{"formula": "Si1 Ta1 W1", "sg": "Ima2", "xc": "PBEsol", "near-Fermi-level density of states (DOS, window half-width ≈ 0.2 eV) [states/eV per atom]": 0.723, "Drude plasma energy ħω_p averaged over directions [eV]": 4.265, "directionally averaged resistivity–mean free path product [10⁻¹⁶ Ω m²]": 10.99}
{"formula": "α-Ca", "case": "+3% shear strain between [001] and [110]", "xc": "vdW-DF", "near-Fermi-level density of states (DOS, window half-width ≈ 0.2 eV) [states/eV per atom]": 1.187, "Drude plasma energy ħω_p averaged over directions [eV]": 4.362, "directionally averaged resistivity–mean free path product [10⁻¹⁶ Ω m²]": 12.45, "energy difference ΔE with respect to the unstrained lattice [meV atom⁻¹]": 2.063, "shear stress τ [GPa]": 0.565}
{"formula": "C1 Mo2 N2 Ta1", "sg": "P3m1", "xc": "PBEsol", "ρλ figure of merit for basal-plane transport [10⁻¹⁶ Ω m²]": 12.00, "ρλ along the c-axis [10⁻¹⁶ Ω m²]": 17.22, "Poisson's ratio (Voigt–Reuss–Hill average)": 0.252, "v_L (polycrystal) [km/s]": 7.681, "S-wave velocity of the polycrystalline material [km/s]": 4.422, "Debye temperature from elastic constants [K]": 672.7}
{"formula": "InGaN2", "sg": "P3m1", "case": "+2.4% biaxial strain in the (0001) plane, other dimensions held", "xc": "PBE", "remark": "doubtful: the gap is so narrow that the bands may be inverted", "reciprocal of the direction-averaged inverse hole effective mass [mₑ]": 0.111}
{"formula": "In2 Zn3", "sg": "R-3m", "case": "on the lattice of Li3In2", "xc": "PBEsol", "average nearest-neighbor distance [Å]": 2.763, "d_avg (Zn site to first-shell neighbours) [Å]": 2.934}
{"formula": "2H-SnS2", "case": "-0.5% biaxial strain in the (0001) plane", "lab value": "SnS2 (P-3m1): electron mobility = 46 cm²/(V s) (single crystal, 298 K, n-type, vapor transport, annealed 500 C in <1 atm sulfur)", "xc": "PBEsol on HSE06 bands with spin–orbit coupling", "orientation-averaged electron mobility at 300 K [cm² V⁻¹ s⁻¹]": 72.70, "average electron mobility in the strained plane at 300 K [cm² V⁻¹ s⁻¹]": 78.21, "electron mobility μ_⊥ (perpendicular to the strained plane, T = 300 K) [cm² V⁻¹ s⁻¹]": 61.69, "directionally averaged hole mobility at 300 K [cm² V⁻¹ s⁻¹]": 13.78, "in-plane averaged hole mobility μ_h (strained plane, T = 300 K) [cm² V⁻¹ s⁻¹]": 5.889, "out-of-plane hole mobility at 300 K (normal to the strain plane) [cm² V⁻¹ s⁻¹]": 29.57}
{"formula": "Ag1 Cu2 Sn1", "sg": "P-6m2", "xc": "PBEsol", "elastic stiffness c44 [GPa]": 25.44, "Drude plasma energy ħω_p averaged over directions [eV]": 8.137, "Drude plasma frequency for light polarized in the basal plane [eV]": 8.274, "Drude plasma energy ħω_p along the c axis [eV]": 7.856, "directionally averaged resistivity–mean free path product [10⁻¹⁶ Ω m²]": 7.894, "ρλ figure of merit for basal-plane transport [10⁻¹⁶ Ω m²]": 7.830}
{"formula": "cristobalite-type BAsO4", "sg": "I-4", "case": "at 6 GPa", "xc": "r2SCAN", "electron effective mass m* [mₑ]": 0.62}
{"formula": "Al1 C1 Mo2", "sg": "P-6m2", "xc": "SevenNet-l3i5 (machine-learned potential)", "volume per atom [Å³/atom]": 13.4}
{"formula": "Hf1 Mo1 N1", "sg": "P3m1", "xc": "LDA", "near-Fermi-level density of states (DOS, window half-width ≈ 0.2 eV) [states/eV per atom]": 0.296, "mean magnitude of the group velocity on the Fermi surface [10⁵ m/s]": 5.964}
{"formula": "perovskite KVF3", "xc": "WC", "remark": "not the ground state", "magnetic moment [μB/atom]": 0.60}
{"formula": "Ca3 Sr1 Te4", "sg": "Pm-3m", "xc": "PET-OMAD-S (machine-learned potential)", "S-wave velocity of the polycrystalline material [km/s]": 2.261, "Debye temperature from elastic constants [K]": 233.5}